DFT results

M05-2X run on Bi2Mg2NaCs (P4mm) finished: calculated VBM–CBM gap = 2.72 eV
AM05 run on Al7AuSr2 (P-4m2) finished: calculated VBM–CBM gap = 0.00 eV
evGW@r²SCAN run on BaKBO3 (C2/m) finished: calculated VBM–CBM gap = 6.48 eV
LDA run on Hf4CN3 (P-3m1) finished: calculated VBM–CBM gap = 0.00 eV
SCAN run on La4S2TeSeH4 (C2/m) finished: calculated VBM–CBM gap = 2.34 eV
LDA run on InRbCs2F6 (R-3) finished: calculated VBM–CBM gap = 5.36 eV
HISS run on Heusler Rh2LiSi finished: calculated VBM–CBM gap = 0.00 eV
r²SCANh run on BeMg3S4 (Cm) finished: calculated VBM–CBM gap = 4.60 eV
HSE06 run on scandium oxysulfide (P6_3/mmc) finished: calculated VBM–CBM gap = 3.24 eV
GLLB-SC run on CuPt-ordered AlInP2 (R3m), -3% (0001) biaxial strain finished: calculated VBM–CBM gap = 1.86 eV [observed: Al0.5In0.5P (alloy, F-43m): smallest direct gap 2.61 eV (film, 6e+17 carriers per cm³, p-type cladding layer in laser structure, photoreflectance)]
RS-DDH run on Ga2CuAgO4 (P-6m2), under an applied pressure of 1.5 GPa finished: calculated VBM–CBM gap = 1.98 eV
GW (G0W0 from HSE06) run on rutile germanium dioxide, -1% [001] uniaxial strain finished: calculated VBM–CBM gap = 4.90 eV [observed: unstrained GeO2 (rutile, P42/mnm): band gap 4.68 eV]
HSE06 run on MgSbSe2Br (C2/m) finished: calculated VBM–CBM gap = 2.22 eV
PBEsol run on TlHCl2 (R-3m) finished: calculated VBM–CBM gap = 3.54 eV
PBEsol run on SrNiH6 (R-3m) finished: calculated VBM–CBM gap = 1.79 eV
PBEsol run on Al2ZnAu3 (P4/mmm), with the lattice vectors of Ni3ZnAl2 finished: calculated VBM–CBM gap = 0.00 eV
QSGW run on Sn3SeS5 (R3), -2.25% uniaxial strain along [11-20] finished: calculated VBM–CBM gap = 2.42 eV
HSE06 run on Pd3NiNb4Ta4 (I4mm), under an applied pressure of 3 GPa finished: calculated VBM–CBM gap = 0.00 eV
HSE06@PBE run on K4Li4SeS3 (I4mm) finished: calculated VBM–CBM gap = 4.06 eV
HSE06 run on IrSrGe3 (I4mm) finished: calculated VBM–CBM gap = 0.00 eV
GW (G0W0 from HSE06) run on B8 magnesium telluride finished: calculated VBM–CBM gap = 1.92 eV [observed: MgTe (zincblende, F-43m): band gap 3.4 eV (direct, low temperature)]
HISS run on LaCoRh (Imma) (remark: not the ground state) finished: calculated VBM–CBM gap = 0.00 eV
HISS run on MoVSi4C6 (P3m1) finished: calculated VBM–CBM gap = 0.00 eV
HSE06 run on PtRu4Hf (F-43m) finished: calculated VBM–CBM gap = 0.00 eV